First-principles data

Task: estimate the rev-vdW-DF2 result for the reaction Rh(Me-amd)(CO)* → Rh(CO)* + Me-amd* on Rh(111) (Me-amd: N,N'-dimethylacetamidinate).
Answer: length of the breaking Rh-N bond in the transition state 3.58 Å, TS imaginary mode frequency with a frozen slab (absolute value) 83 1/cm, net Bader charge of the adsorbate at the transition state -0.44 e and zero-point energy correction to the forward activation energy -0.02 eV

Q: What does r²SCAN+rVV10 give for the band of the O-H stretch of OH bonded to two Al (the lower in wavenumber of 2 such; 4 modes per cell) at the reacting site before the step O-H* + MoOCl4 → O-MoOCl3* + HCl on hydroxyl-terminated α-Al2O3(0001) (15.3 μ-OH/nm²) (cell area 1.4 nm²) (remark: such values missed their lab check in r2SCAN+rVV10)?
A: The mean harmonic wavenumber weighted by IR intensity is 3806 1/cm, the fundamental frequency in the Morse oscillator model is 3619 1/cm and the harmonic frequency with H replaced by D is 2769 1/cm.

Task: estimate the optB86b-vdW result for a parallel bilayer of WSi2N4 on MoSi2N4 sliding from AbBcBbA BcCaCcB to AbBcBbA CaAbAaC stacking (sites lettered from the bottom, anions in capitals, strained to a common lattice) (remark: not checked against measurements; sensitive to the choice of valence shells).
Answer: interlayer binding energy (in AbBcBbA CaAbAaC stacking) 27.01 meV/Å², sliding barrier (out of AbBcBbA CaAbAaC stacking) 11.72 meV per unit cell, sliding barrier per area (out of AbBcBbA CaAbAaC stacking) 1.603 meV/Å², sliding barrier (out of AbBcBbA BcCaCcB stacking) 11.67 meV per unit cell and peak interlayer shear stress (out of AbBcBbA CaAbAaC stacking) 478 MPa

Task: estimate the r²SCAN on r²SCAN+rVV10 geometries result for a surface Si atom (bonded to 3 Co and 3 Si, and to O of the adsorbate; 0.1 Å below the adsorbate-free surface's top heavy atom) beside reacted EtCOOH (split into C3H5O (on Co and Si) and OH (on Si)) on uncovered (111) face of CoSi2 with a terminal silicon–cobalt–silicon trilayer (adsorption density 0.91 nm⁻²) (remark: other products may be lower).
Answer: Bader effective charge of silicon in the ground state 1.13 e and final-state Bader charge of Si, including the core-hole charge 0.28 e

Task: estimate the r²SCAN result for H interstitial migration in m-ZrO2 (path: the lowest for long-range travel within one plane, charge -1) (remark: not checked against measurements).
Answer: diffusion barrier 1.49 eV, volume of migration, defined as +∂Em/∂p -0.2 Å³, biaxial strain sensitivity of the activation energy for migration, (001) plane, tension positive 2 meV/% and strain derivative of the migration barrier for uniaxial stress along [100] (tensile strain positive) 34 meV/%

Q: What does r²SCAN+rVV10 give for antimony cluster (n = 5) on a bare monoclinic-phase HfO2(-111) substrate (unreacted with the surface) (remark: this method missed its lab check)?
A: The energy of the heaped or upright form less the flat-lying form is -0.12 eV.

Q: What does rev-vdW-DF2 give for H adatom on the Mo(110) surface with an initial O areal density of 11.4 nm⁻² (surface cell area 1.75 nm²) (remark: the layer has a lower arrangement that the search missed)?
A: The net Bader charge of the adsorbate is -0.38 e, the ΔΦ_ads is 0.00 eV and the ω_max of the adsorbate (harmonic) is 1254 1/cm.

Task: estimate the PBE0-D3(BJ)//ωB97X-D3(BJ) result for the reaction RhH(CO)(g) + e⁻ → Rh(CO)⁺(g) + H⁻(g) + e⁻ (remark: not checked against measurements).
Answer: 0 K thermochemical limit for the reaction 9.91 eV

Task: estimate the HSE06 result for As on Si's site next to interstitial N in diamond cubic Si (Fd-3m) (charge +1, spin 1/2, about C1 symmetry, nucleus: N with 3 Si at 1.74 to 1.79 Å, part of the defect, 1.74 Å from the atom with the most spin) (remark: this charge is never the stable one).
Answer: smallest-magnitude principal value of the ¹⁴N hyperfine tensor 6.23 MHz, nitrogen-14 hyperfine interaction tensor eigenvalue with the middle absolute value 6.38 MHz, principal ¹⁴N hyperfine coupling constant of largest magnitude 9.70 MHz and core spin-polarisation contribution to the ¹⁴N Fermi contact term -0.68 MHz

Q: What does LAK on r²SCAN geometries give for an O atom (bonded to 4 In; 3.68 Å from the defect) at an O vacancy holding one H (charge +1; as H on metal; the missing O was bonded to 3 In; nearest metals In at 2.0 Å, In at 2.0 Å, In at 2.2 Å, Ga at 3.5 Å and Zn at 3.7 Å) in a-In–Ga–Zn–O with cation ratio In:Ga:Zn = 3:1:2 (remark: such values missed their lab check; a learned potential made the glass)?
A: The C_Q(¹⁷O) is -2.50 MHz.

Task: estimate the LDA result for rutile TiO2 with 1 Be for Ti and 2 F for O in 16 formula units (lowest arrangement found, stress-free, space group P1, the ideal rutile cell's axes a ≤ b) (remark: the same calculation in r2SCAN+rVV10 missed its lab check; the rutile cell is partly reconstructed; the rutile cell can't hold a distortion that may lower it; undoped rutile TiO2 comes out much too soft).
Answer: frequency of the soft mode polarized along a 81 1/cm, wavenumber of the soft transverse optical phonon polarised along b 95 1/cm, soft-mode frequency ωs in the c direction 98 1/cm, fractional soft-mode contribution to ε_ion along a 0.18, proportion of the ionic dielectric response along b arising from the soft phonon 0.17 and soft-mode share of the c-axis lattice permittivity 0.12

Q: What does optB88-vdW//rev-vdW-DF2 give for the Hf(NH)Cl*-to-Hf(HCl)N* step over the Hf/N-terminated HfN(100) facet (remark: the same calculation in rev-vdW-DF2 missed its lab check; the program warned about an electronic state; probably too high; no saddle, and the path may rise further; a reactant or product has no intact minimum)?
A: The ΔE_max of the proposed path vs. adsorbed reactant is 3.29 eV.